Computed values

Q: What does HSE give for oxygen vacancy (V_O) in amorphous indium gallium zinc oxide with In:Ga:Zn = 1:4:1 (average of 3 O sites with 1 In, 1 Ga and 1 Zn as nearest neighbors) (remark: a learned potential made the glass; not checked against measurements; the RPA puts such levels lower in energy; some of its traps are shallow in r2SCAN, and may ionise in a larger cell)?
A: The (+2/0) charge transition level below the conduction band minimum, after any downhill hop in each charge state is 0.17 eV.

Task: estimate the ωB97M-V/C-PCM//B3LYP-D4 result for the aqueous oxidation of the Ge-Ge bond of GeH(OH)2-GeH3 (a cluster model of germanium) by H2O2 with HF (3 further explicit waters, etchant at 1 mol/L, its parts already together, multistep oxidation) (remark: this method missed its lab check; ωB97M-V's barriers for Ge and SiGe are far above those from measured etch rates).
Answer: ΔG‡(25 °C, largest rise from reactants or any earlier minimum) 117.1 kJ/mol and log10 k (Eyring, per bond, k in s⁻¹, 25 °C, 1 M preassociated etchant) -7.7

Q: What does PBEsol on r2SCAN geometries give for Si on Hf's site (3.6 Å into the monoclinic HfO2(010) from the electrode's outer plane; nearest its centre are Si at 0.0 Å, O at 1.6 Å and O at 1.6 Å) in a stack of m-phase HfO2(010) film between TiN(001) contacts with 3.7 added oxygen atoms per square nanometer (remark: atoms' shifts narrowly missed their lab check; one small model of the interface; includes a wider rearrangement of the stack)?
A: The defect-induced O 1s XPS binding energy shift in the initial-state approximation for the one atom of the lower-valued of 2 types located 1.6 Å from the center of the defect is 0.23 eV, the change in O 1s binding energy on introducing the defect (initial-state model, single atom, higher in value of 2 kinds of site 1.6 Å from the defect centre) is 0.39 eV, the average initial-state O 1s BE shift due to the defect for 2 atoms 1.7 Å from its center is 0.50 eV, the defect-induced O 1s core-level binding energy shift (initial-state approximation, single atom at 3.0 Å from the defect centre, 3rd highest in value of 3 groups there) is -0.45 eV, the initial-state O 1s core-level shift (CLS) in binding energy due to the defect for a single atom at 3.0 Å from its centre (2nd highest in value of 3 inequivalent sites there) is -0.13 eV and the initial-state O 1s core-electron binding energy shift (ΔCEBE) induced by the defect on one atom lying 3.0 Å from its centre, the highest in value of 3 classes at that radius is 0.09 eV.

Q: What does r2SCAN+rVV10 give for one calcium atom on an unsupported 1T-HfSe2 monolayer with two selenium vacancies, one on each side, at the closest possible distance (relaxed adsorbed position, 46 atoms per periodic cell of the sheet) (remark: the spin state depends on the k-mesh)?
A: The top filled electronic level, measured from the vacuum level on the side where the atom sits is -4.13 eV and the energy of the lowest unoccupied state referenced to the atom-side vacuum level is -4.01 eV.

Task: estimate the r2SCAN+rVV10 result for HNMe2 adsorbed on GaN(10-10), with one NH2 on each top Ga and one H on each top N (molecular adsorption, coverage 1.01 nm⁻²).
Answer: Bader charge on the adsorbate (net, positive for electron loss) -0.02 e and adsorption-induced vacuum level shift -0.07 eV

Q: What does rev-vdW-DF2 give for the band of the C-C stretch of CH bonded to two C and Hf (mixed with the bend of CH bonded to two C and Hf; C-C stretch of CH3 bonded to C; the 3rd highest in wavenumber of 3 such; 2 modes per cell) at the reacting site after the step O-H* + Hf(MeCp)2Me(OMe) → O-Hf(MeCp)2Me* + MeOH on α-cristobalite SiO2(101) with 4.9 single silanols per nm² (1.6 nm² cell) (remark: such values missed their lab check in r2SCAN+rVV10; the product may have lower forms)?
A: The intensity-weighted harmonic frequency ΣI_iω_i/ΣI_i is 1244 cm^-1.

Task: estimate the rev-vdW-DF2 result for MeCp-precovered Ru(0001) (1.9 ligands/nm²) with adsorbed HCO (supercell area of 1.59 nm²) (remark: this method missed its lab check on clean surfaces; an adsorbed state may be short-lived).
Answer: reaction energy to form it from the gases CH4, H2O and H2 1.05 eV

Task: estimate the r²SCAN result for an O atom (bonded to 4 In; 3.06 Å from the defect) at an O vacancy (charge +2; the missing O was bonded to 3 In and 1 Ga; nearest metals Ga at 2.3 Å, In at 2.6 Å, In at 2.6 Å, In at 2.6 Å and Zn at 2.7 Å) in a-In–Ga–Zn–O with cation ratio In:Ga:Zn = 4:1:1 (remark: not checked against measurements; a learned potential made the glass; without the cell's charged background, about 0.2 eV higher per unit of positive charge; with the core hole its sign may differ).
Answer: initial-state oxygen 1s core-electron binding energy minus its mean value in the film without defects 0.04 eV and ΔE_B(O 1s, initial state) with respect to the same site in the defect-free cell 0.20 eV

Q: What does r2SCAN on HSE06 geometries give for the carbon-germanium pair (C_Al–Ge_Al) in α-Al2O3 (charge +1, spin 1/2, about C3 symmetry, nucleus: Al with 6 O at 1.88 to 1.96 Å, 2.75 Å from the atom with the most spin) (remark: the isotropic part lacks core polarization)?
A: The ²⁷Al isotropic hyperfine coupling constant is -7.24 MHz and the ²⁷Al dipolar hyperfine coupling b (A_∥ = a_iso + 2b) is 1.45 MHz.

Q: What does rev-vdW-DF2 give for Mo(NH2)(PF3)4* decomposition to Mo(NH)(PF3)4* + H* over Mo/N-terminated β-Mo2N(001) (remark: this method missed its lab check)?
A: The activation barrier relative to the adsorbed reactant is 1.13 eV.

Task: estimate the rev-vdW-DF2 result for the reaction H2O* → OH* + H* on Mo(321) precovered with 3.6 N(CH3)2 per nm² (1.11 nm² cell) (remark: this method missed its lab check on clean surfaces' barriers; any barrier to entering the layer is left out).
Answer: E_TS relative to the gas-phase reactant -0.22 eV

Q: What does optB88-vdW//rev-vdW-DF2 give for the reaction ZrCp2Cl2* + SiI3* → ZrCp2Cl* + SiClI3* on Si-terminated ZrSi2(021) (axes c < a < b) (remark: the same calculation in rev-vdW-DF2 missed its lab check; close to its periodic image, so may depend on the cell's size; only an estimate, as no saddle converged; the top lies below the separated reactants or products)?
A: The activation barrier with respect to the separately adsorbed reactants is 0.58 eV.

Q: What does HSE give for B on Si's site next to S on C's site in 4H-SiC in P63mc (4H polytype, charge 0, spin 1/2, on the hexagonal site of C and the hexagonal site of Si, about Cs symmetry) (remark: the cell is far too small for this state; sensitive to the k-mesh)?
A: The total spin population on the B atoms is 0.00 electrons, the total spin population on the C atoms is 0.25 electrons, the total spin population on the S atoms is 0.02 electrons and the total spin population on the Si atoms is 0.73 electrons.

Q: What does HSE06 on r2SCAN geometries give for an H atom (neighbours In at 1.83 Å (which has 5 O), In at 1.90 Å (5 O); nearest O at 2.40 and 2.44 Å) at interstitial H (charge -1; as H on metal; nearest metals In at 1.8 Å, In at 1.9 Å, Zn at 3.0 Å, In at 3.2 Å and Ga at 3.2 Å) in a-In–Ga–Zn–O with cation ratio In:Ga:Zn = 3:2:1 (remark: such values missed their lab check, which had only other elements; a learned potential made the glass; usually not the lowest form at this charge; includes a lasting rearrangement of the glass)?
A: The ²H quadrupole coupling constant C_Q is 0.085 MHz and the quadrupolar asymmetry parameter η_Q is 0.03.

Task: estimate the HSE result for the scandium-vacancy pair (Sc_Al–V_Al) in AlN (charge -1, spin 1, about Cs symmetry, nucleus: Al with 4 N at 1.87 to 1.89 Å, 1.87 Å from the atom with the most spin, mean of 2 alike) (remark: the isotropic part lacks core polarization).
Answer: ²⁷Al isotropic hyperfine coupling constant -14.6 MHz and ²⁷Al dipolar hyperfine coupling b (A_∥ = a_iso + 2b) 0.52 MHz

Task: estimate the HSE result for the aluminum-magnesium pair (Al_C–Mg_C) in diamond (C) (charge +1, spin 1, about C3v symmetry, nucleus: C with 3 C at 1.49 to 1.51 Å and 1 Mg at 1.99 Å, with the most spin, mean of 3 alike).
Answer: A_iso(¹³C) 53.6 MHz, anisotropic ¹³C HFC A_aniso (A∥ = A_iso + 2A_aniso) 25.5 MHz, spin density integrated over the atom's Voronoi cell 0.435 electrons, s-projected spin magnetization within the atom's PAW sphere 0.024 electrons and site-projected net spin of p character (PAW sphere) 0.276 electrons

Q: What does harmonic transition-state theory on rev-vdW-DF2 give for *CH3OH → *CH3O + *H on CO*-precovered Ir(111), 7.8 CO* nm⁻² (supercell area of 1.03 nm²) (remark: this method missed its lab check on clean surfaces' barriers; the layer rearranges into a higher form than its reference, and a lower one may exist)?
A: The log10 of the forward rate constant in s⁻¹ at 200 °C is 6.5, the log10 of the forward rate constant in s⁻¹ at 300 °C is 7.5, the log10 of the forward rate constant in s⁻¹ at 400 °C is 8.3, the 300 °C reverse rate constant per site at unit coverages, log10(k/s⁻¹) is 8.6 and the log₁₀ of the reaction probability per gas-surface collision at 300 °C, without blocking by the layer is -6.2.

Q: What does r2SCAN with half a core hole give for an O atom (of a hydroxyl; neighbours In at 2.23 Å (which has 5 O), In at 2.31 Å (5 O), In at 2.38 Å (5 O); H at 0.980 Å; 0.98 Å from the defect) at interstitial H (charge +1; as a hydroxyl; nearest metals In at 2.6 Å, In at 2.7 Å, In at 2.8 Å, In at 2.9 Å and In at 2.9 Å) in a-In2O3 (remark: such values missed their lab check; a learned potential made the glass)?
A: The O K-edge NEXAFS onset shift referenced to the same atom without the defect is 2.44 eV and the O K-edge XANES centroid shift (same atom, with defect minus without) is 1.53 eV.

Task: estimate the rev-vdW-DF2 result for an ordered monolayer of the phosphonic acid C10H6F17O3P (R-PO(OH)2 → RPO3H* + H*, R = 1H,1H,2H,2H-perfluorodecyl, H* on a surface anion) on bare rutile TiO2(110) (1-molecule cell, 2.61 molecules/nm²) (remark: this kind of calculation missed its lab check; sensitive to the slab's thickness).
Answer: monolayer height, measured from the uncoated surface's highest atom to the molecules' highest atom with H omitted 10.9 Å

Task: estimate the RPBE at r2SCAN's lattice result for the vacancy-hydrogen pair (V_P–H_i) in InP (charge 0, C2v symmetry, local vibrational mode: the 2nd highest of 3, a bend or wag of H across its bonds to In and In) (remark: the cell may be too small; may depend on the cell's size and k-points).
Answer: harmonic wavenumber ν̃ 603 cm^-1

Q: What does r²SCAN give for an O atom (bonded to 3 In and 1 Ga; 2.86 Å from the defect) at an O vacancy (charge 0; the missing O was bonded to 4 In; nearest metals In at 1.7 Å, In at 2.3 Å, In at 2.6 Å, In at 2.7 Å and Ga at 2.9 Å) in amorphous indium-gallium oxide (3:1 In:Ga) (remark: not checked against measurements; a learned potential made the glass; it may ionize in a larger cell; with the core hole its sign may differ)?
A: The initial-state oxygen 1s core-electron binding energy minus its mean value in the film without defects is 0.14 eV and the ΔE_B(O 1s, initial state) with respect to the same site in the defect-free cell is -0.24 eV.

Task: estimate the r2SCAN molecular dynamics result for one impact of a neutral 50 eV Ar atom on clean (100) surface of MgO (incident along the normal, on a line that passes 1.09 Å from O at the top and 1.11 Å from Mg at the top, slab at 0 K) (remark: not checked against measurements; one trajectory, not a mean).
Answer: substrate broken-bond count (final state) 0.00

Task: estimate the harmonic transition-state theory on optB88-vdW//rev-vdW-DF2 result for the surface reaction SiH2I2_ad → SiHI2_ad + H_ad on Si-terminated MoSi2(112) (tetragonal phase) in the presence of 14.5 coadsorbed F per nm² (supercell area of 1.24 nm²) (remark: the same calculation in rev-vdW-DF2 missed its lab check on clean surfaces' barriers; the surface itself rearranges; an adsorbed state may be short-lived; the layer has a lower arrangement that the search missed; the layer rearranges into a higher form than its reference, and a lower one may exist; may include a further rebuilding of the surface).
Answer: log10 of the forward rate constant in s⁻¹ at 200 °C -0.9, log10 of the forward rate constant in s⁻¹ at 300 °C 1.4 and log10 of the forward rate constant in s⁻¹ at 400 °C 3.1

Task: estimate the PBEsol on r2SCAN geometries result for calcium diffusing by the vacancy mechanism in Re in P63/mmc, no. 194 (occupying the Re lattice site, associated with a missing Re atom) (remark: the same calculation in r2SCAN missed its lab check on differences between solutes; may not be converged with the cell's size).
Answer: activation energy of diffusion with equilibrium vacancies 4.34 eV and E_a for diffusion at constant c_v 0.84 eV